DFT results

Q: What does HSE06 give for TiCuGa$_{2}$ (Cmcm) (using the ScCuGa$_{2}$ cell parameters)?
A: The density of states within about 0.2 eV of the Fermi level is 0.438 states/eV per atom.

Q: What does AM05 give for KReBr$_{6}$ (R-3) (-3% biaxial strain parallel to (0001))?
A: The density of states within about 0.2 eV of the Fermi level is 0.612 states/eV per atom, the spin polarisation near the Fermi level is 99.77 % and the largest spin moment on one atom is 1.534 μB.